Simulation summary

* initially clean m-ZrO2(001) with 11.2 HBr/nm² adsorbed (rearranged structure), 1.07 nm² cell: r2SCAN+rVV10 (remark: a rebuilt layer, which a real surface needn't reach; from a provisional projection) ICOHP_avg,before of retained O–Zr back bonds for surface O that ends up bonded to 1 added H -5.95 eV, back-bond strength as mean ICOHP after modification, intact O–Zr bonds of surface O bonded to 1 added H -4.20 eV